Simulation summary

Compound, Case, Functional, Remark, Te 3d XPS chemical shift vs. Te on the P site (q = +1) [eV], Initial-state contribution to the Te 3d core-level shift relative to substitutional Te on the P site in charge state +1 [eV], Core-hole screening contribution to the Te 3d binding-energy shift with respect to substitutional Te_P with charge +1 [eV]
cubic GaP, "Cd–Te defect pair (Cd_Ga–Te_P), charge 0, atom: Te with 3 Ga at 2.60 Å and 1 Cd at 2.78 Å, part of the defect", r²SCAN ΔSCF, "such values missed their lab check, which had only other elements; one k-point can split like atoms by about 0.3 eV", -0.58, -0.61, 0.03